compound	case	method	remark	result
3-atom Re cluster adsorbed on Si(111) whose top Si atoms each carry one CH3	most stable three-dimensional or standing geometry	r²SCAN+rVV10	-	shortest Re-Re distance in the cluster 2.13 Å; distance to the nearest surface H atom 2.05 Å; sum of the Bader charges of the cluster atoms 0.02 e; net Hirshfeld spin moment of the cluster 1.0 μB; cluster–support adhesion energy, E_adh (gas-phase cluster fixed in the adsorbed geometry as reference, positive for binding) 0.94 eV
Re ad-cluster of 6 atoms on Rh(111)	lowest-energy flat-lying configuration	PBEsol	-	shortest Re-Re distance in the cluster 2.51 Å; distance to the nearest surface Rh atom 2.47 Å; sum of the Bader charges of the cluster atoms 1.21 e; net Hirshfeld spin moment of the cluster 0.0 μB; cluster–support adhesion energy, E_adh (gas-phase cluster fixed in the adsorbed geometry as reference, positive for binding) 21.71 eV
Re_3 cluster on the clean m-HfO2(-111) surface	lowest-energy flat-lying configuration	r²SCAN+rVV10	the flat form isn't level	shortest Re-Re distance in the cluster 2.22 Å; distance to the nearest surface O atom 2.00 Å; sum of the Bader charges of the cluster atoms 0.38 e; net Hirshfeld spin moment of the cluster 0.8 μB; cluster–support adhesion energy, E_adh (gas-phase cluster fixed in the adsorbed geometry as reference, positive for binding) 6.66 eV